Calculated properties

[r2SCAN] AuBiAs (P213): formation energy = 0.0 eV per atom
[r2SCAN] orthorhombic FeUSi (Pnma): formation energy = -0.4 eV per atom
[r2SCAN] cubic Ga₇Pd₃ (Im-3m): formation energy = -0.4 eV per atom
[HSE06] R-Nb₂O₅: formation energy = -2.8 eV per atom; vs measured: Nb2O5 (phase not stated): formation enthalpy -462.96 kcal/mol (298 K)